{"compound": "a-GaZnO (Ga:Zn = 2:1)", "system": "O atom (bonded to 3 Ga and 1 Zn; 3.27 Å from the defect) at an O vacancy with one H 2.0 Å away (charge -1; as H on metal; the missing O was bonded to 2 Ga and 2 Zn; the metals nearest to the vacant site are Ga at 1.5 Å, Zn at 1.6 Å, Ga at 2.0 Å, Zn at 2.7 Å and Zn at 2.8 Å)", "method": "r2SCAN", "remark": "such values missed their lab check; a learned potential made the glass; metals trap two of the electrons", "¹⁷O quadrupole coupling C_Q (eQV_zz/h) [MHz]": -1.55, "quadrupolar asymmetry parameter ηQ": 0.79}